Calculated properties

1. rock-salt tin(II) telluride in Fm-3m, no. 225, S_Te, 1 out of 16: HSE06 hybrid DFT calculated energy gap between occupied and unoccupied states 0.025 eV
2. RbEuS2O8 in C2/c, no. 15, N_O (site 2 of 4), 1 out of 32: HISS calculated energy gap between occupied and unoccupied states 2.330 eV, cell spin magnetic moment 25 Bohr magnetons, largest local magnetic moment (spin contribution) 5.966 Bohr magnetons